HSE06 gives Si on C's site near the interface of SiO2 on 4H-SiC(1-100) (2.1 Å into the 4H-SiC from interface 2, at a site bonded to 4 Si) (remark: one site in one model; a metastable level; this method missed its lab check) a (+1/0) charge transition level above the VBM of 4H-SiC of 0.35 eV, an EC − E(+1/0) for 4H-SiC of 2.79 eV, a defect level (+1/0) above EV of a-SiO2 of 2.84 eV and a separation between the amorphous SiO2 conduction-band edge and the +1/0 trap level, EC − Et of 4.63 eV.